Calculated properties

compound & symmetry & system & method & result \\
\hline
CoSi & - & (110) film, about 10 Å thick & PBE & lattice parameter a 2.784 angstrom; lattice constant b 3.938 angstrom; mean nearest-neighbour (NN) spacing 2.349 angstrom; vertical distance between the top and bottom atoms 8.062 angstrom \\
HfSiO4 & I41/amd & In substituting for Hf, 1 in 6 & PBE & lattice parameter a 6.647 angstrom; c-axis length 6.034 angstrom; mean dopant-site bond length (CN = 8) 2.280 angstrom; relative variation of the volume per atom 1.250 % \\
hexagonal Sc3In & P63/mmc & Pb substituting for In, 25% Pb & PBE & lattice parameter a 6.452 angstrom; c-axis length 5.198 angstrom; mean dopant-site bond length (CN = 12) 3.216 angstrom; relative variation of the volume per atom 0.540 % \\
orthorhombic GeSi$_{2}$C$_{2}$Sn & Imm2 & - & PBEsol & lattice parameter a 3.110 angstrom; lattice constant b 11.40 angstrom; c-axis length 4.981 angstrom; density ρ 5.106 g/cc; mean nearest-neighbour (NN) spacing 2.043 angstrom; shortest nearest-neighbor distance 1.858 angstrom \\
monoclinic ordered Sc$_{0.6}$Ga$_{0.4}$N & C2/m & - & PBEsol & lattice parameter a 9.690 angstrom; lattice constant b 4.438 angstrom; c-axis length 6.796 angstrom \\
trigonal PtSeTe & P3m1 & Sb$_{Pt}$, sublattice concentration 1/9 & PBE & lattice parameter a 3.962 angstrom; c-axis length 5.385 angstrom; mean dopant-site bond length (CN = 6) 2.889 angstrom; relative variation of the volume per atom 3.252 % \\
Ru7Ir3 & P3m1 & Mn substituting for Ru (site 6 of 7), 14.3% Mn & PBEsol & lattice parameter a 2.687 angstrom; c-axis length 21.25 angstrom; mean dopant-site bond length (CN = 12) 2.599 angstrom; relative variation of the volume per atom -1.893 % \\
perovskite barium zirconium sulfide & Pnma & Cl$_{S}$ (4-fold site), x_Cl = 8.33% & PBEsol & lattice parameter a 7.055 angstrom; lattice constant b 9.953 angstrom; c-axis length 6.941 angstrom; mean dopant-site bond length (CN = 2) 2.638 angstrom; relative variation of the volume per atom 0.106 % \\